compound & symmetry & method & result \\
\hline
HfZrPd$_{3}$ & C2/m & DFT (r2SCAN) & reflectance (450 nm) 41 %; reflectance (550 nm) 39 %; reflectance (633 nm) 43 %; reflectance (650 nm) 43 % \\
Ca3Ge(SO4)2(OH)6·3H2O & P63/mmc & DFT (r2SCAN) & quadrupole coupling size (Ge) 1.39 MHz; highest NQR line (Ge) 0.231 MHz; field gradient Vzz (S) 0.083 ×10²¹ V/m²; field gradient's asymmetry (S) 0.00; quadrupole coupling size (S) 0.138 MHz; highest NQR line (S) 0.069 MHz \\